compound & space group & case & theory & remark & result \\
\hline
Hf5Zn3 & P4/mmm & -3% biaxial strain in the (001) plane & HSE06 & doubtful: the k-mesh, or the interpolation on it, may be too coarse & density of states within about 0.2 eV of the Fermi level 0.423 states/eV per atom \\
HfSi₂Zr & P4/mmm, #123 & uniaxial strain ∥ [100]: +3% & WC & - & density of states within about 0.2 eV of the Fermi level 0.245 states/eV per atom; mean Fermi velocity 3.887 10⁵ m/s \\
Fe₂LaSn & P6₃/mmc, #194 & - & MGGAC & - & density of states within about 0.2 eV of the Fermi level 0.630 states/eV per atom; spin polarisation near the Fermi level -40.27 %; largest spin moment on one atom 2.554 μB \\
Nb2Se & P4/nmm & +1% biaxial strain in the (001) plane & GFN1-xTB (tight binding) & doubtful: it relaxed to a cell whose proportions differ from the given one's by over 8% & density of states within about 0.2 eV of the Fermi level 1.347 states/eV per atom; energy relative to the unstrained cell 1.784 meV/atom; mean in-plane stress, positive in tension 1.329 GPa \\
Ga2GeN & P63/mmc & at 6 GPa & rSCAN & - & density of states within about 0.2 eV of the Fermi level 0.296 states/eV per atom \\
GaHgSSe & P6₃mc, #186 & using the InGaSSe cell parameters & r2SCAN+D3(BJ) & - & density of states within about 0.2 eV of the Fermi level 0.594 states/eV per atom \\
CoTa & P2₁/m, #11 & - & HSE06 & - & density of states within about 0.2 eV of the Fermi level 0.237 states/eV per atom; mean Fermi velocity 3.308 10⁵ m/s \\
AsCaCuF & P4/nmm, #129 & uniaxial strain ∥ [100]: +1% & r2SCAN+D3(BJ) & - & density of states within about 0.2 eV of the Fermi level 0.421 states/eV per atom; energy relative to the unstrained cell 0.566 meV/atom; uniaxial stress, positive in tension 0.480 GPa \\
aluminum diboride & P6/mmm, #191 & uniaxial strain ∥ [11̄00]: -1% & LDA & - & density of states within about 0.2 eV of the Fermi level 0.121 states/eV per atom; energy relative to the unstrained cell 1.599 meV/atom; uniaxial stress, positive in tension -6.037 GPa \\
Mo₅Nb & Cmmm, #65 & - & vdW-DF3-opt1 & - & density of states within about 0.2 eV of the Fermi level 0.553 states/eV per atom \\
AlCo₆Ni & P4/mmm, #123 & - & r2SCAN+rVV10 & - & density of states within about 0.2 eV of the Fermi level 0.809 states/eV per atom; spin polarisation near the Fermi level -70.49 %; largest spin moment on one atom 2.025 μB \\
CeGd₂In₃ & P4/mmm, #123 & - & PBEsol+U & - & density of states within about 0.2 eV of the Fermi level 1.403 states/eV per atom; spin polarisation near the Fermi level 57.77 %; largest spin moment on one atom 7.363 μB \\
In₅Zn & Cmmm, #65 & - & r2SCAN & - & density of states within about 0.2 eV of the Fermi level 0.420 states/eV per atom \\
Ge₂MnRuSc & I4̄m2, #119 & - & PBEsol & - & density of states within about 0.2 eV of the Fermi level 0.382 states/eV per atom; spin polarisation near the Fermi level 25.18 %; largest spin moment on one atom 2.710 μB \\
AlB₂O₆Sr & R3̄, #148 & at p = 4 GPa & LDA & - & density of states within about 0.2 eV of the Fermi level 0.820 states/eV per atom \\
Cd₂TiZn & P4/mmm, #123 & - & r2SCAN & doubtful: a missing or small moment may come from starting with too little spin, or none & density of states within about 0.2 eV of the Fermi level 0.858 states/eV per atom; mean Fermi velocity 3.452 10⁵ m/s \\
Rh₂TaV₅ & P4̄m2, #115 & - & PBEsol+SOC & doubtful: the average over energy may be far from the value at the Fermi level itself, and can even change the other way & density of states within about 0.2 eV of the Fermi level 0.851 states/eV per atom \\
BaMn2NP & Cmcm & at 2.5 GPa & mBEEF & not the ground state & density of states within about 0.2 eV of the Fermi level 0.741 states/eV per atom; spin polarisation near the Fermi level -5.26 % \\
AlCoSc₃ & P6₃/mmc, #194 & using the Sc₃CoIn cell parameters & r2SCAN & - & density of states within about 0.2 eV of the Fermi level 0.874 states/eV per atom \\
MgLaCu2Sb2 & P-3m1 & - & WC & - & density of states within about 0.2 eV of the Fermi level 0.361 states/eV per atom \\
CoPt₂Sc₃ & P4/mmm, #123 & (001) in-plane biaxial strain of +1.5% & SCAN & - & density of states within about 0.2 eV of the Fermi level 0.373 states/eV per atom \\
AsBiZr₂ & R3̄m, #166 & - & AM05 & - & density of states within about 0.2 eV of the Fermi level 0.445 states/eV per atom; mean Fermi velocity 3.742 10⁵ m/s; shear modulus (Hill average) 51.03 GPa; Young's modulus (Hill average) 131.5 GPa; elastic constant C11 164.2 GPa; elastic constant C12 59.45 GPa \\
ReSnTe₄ & C2/m, #12 & - & r2SCAN & - & density of states within about 0.2 eV of the Fermi level 0.488 states/eV per atom; spin polarisation near the Fermi level 12.01 %; largest spin moment on one atom 1.405 μB \\
CdPbSnTe₃ & P3m1, #156 & (0001) in-plane biaxial strain of +3.6% & PBEsol & - & density of states within about 0.2 eV of the Fermi level 0.045 states/eV per atom; energy relative to the unstrained cell 14.03 meV/atom; mean in-plane stress, positive in tension 2.005 GPa \\
FePd₆Pt₂ & C2/m, #12 & +1.5% shear, axes [001] and [010] & HSE06 & - & density of states within about 0.2 eV of the Fermi level 0.483 states/eV per atom; spin polarisation near the Fermi level -49.97 %; largest spin moment on one atom 3.827 μB \\
MoNi₃ & R3̄m, #166 & - & HSEsol & - & density of states within about 0.2 eV of the Fermi level 0.548 states/eV per atom; spin polarisation near the Fermi level -18.52 %; largest spin moment on one atom 1.066 μB \\
CoInNiSb & Pmn2₁, #31 & - & r2SCAN & - & density of states within about 0.2 eV of the Fermi level 0.608 states/eV per atom \\
PbSSe₃W & Pm, #6 & - & rVV10 & - & density of states within about 0.2 eV of the Fermi level 0.265 states/eV per atom \\
Zn2InBi2 & I4/mmm & - & r2SCAN-L & - & density of states within about 0.2 eV of the Fermi level 0.343 states/eV per atom \\
C₃Si₂Zr₅ & R3̄m, #166 & - & optB86b-vdW & - & density of states within about 0.2 eV of the Fermi level 0.321 states/eV per atom \\
NbZn2Al & P4/mmm & - & r2SCAN & - & density of states within about 0.2 eV of the Fermi level 0.215 states/eV per atom; mean Fermi velocity 7.137 10⁵ m/s; shear modulus (Hill average) 91.81 GPa; Young's modulus (Hill average) 224.9 GPa; elastic constant C11 250.5 GPa; elastic constant C12 80.52 GPa \\
Mo₈Ta & I4/mmm, #139 & (100) in-plane biaxial strain of +1% & optPBE-vdW & - & density of states within about 0.2 eV of the Fermi level 0.585 states/eV per atom; energy relative to the unstrained cell 4.489 meV/atom; mean in-plane stress, positive in tension 4.638 GPa \\